With DFT (PBE), we obtain for Mo2ReB3 in Cmcm, orthorhombic a bulk modulus of 322 GPa. With r2SCAN+rVV10, we obtain for CsKPt3Se4 in C2/c, monoclinic a ρ of 7.36 g cm⁻³, an E_hull (compound itself excluded from the hull) of 23 meV/atom and an atomisation energy per atom of 4.21 eV atom⁻¹. Calculations on Na5Bi2 in R-3m with r2SCAN meta-GGA yield a formation energy per atom of -0.41 eV atom⁻¹. With r2SCAN meta-GGA, we obtain for HfMnFeAl in F-43m, cubic a ρ of 8.83 g cm⁻³, an E_hull (compound itself excluded from the hull) of 99 meV/atom, an atomisation energy per atom of 4.69 eV atom⁻¹ and a density of states at the Fermi level of 0.29 per eV per atom. Calculations on La2GeI2 in R-3m, rhombohedral with DD-RSH-CAM with spin-orbit coupling yield a calculated bandgap difference (lowest direct − fundamental, DD-RSH-CAM) of 0.15 eV. With r2SCAN meta-GGA, we obtain for KInTe2 in I-4m2 a formation energy per atom of -0.84 eV atom⁻¹. With r2SCAN meta-GGA, we obtain for MgMnFeAs2 in P-4m2, tetragonal (remark: the magnetic order is undecided) a highest magnetic moment on any atom of 3.86 μB, a Js of 0.11 T and a min(E_non-FM) − EFM of -277 meV per magnetic atom. Calculations on Sr2MnGaO5 in Pmn21 with r2SCAN meta-GGA yield a ρ of 5.10 g cm⁻³, an E_hull (compound itself excluded from the hull) of 107 meV/atom and an atomisation energy per atom of 5.16 eV atom⁻¹.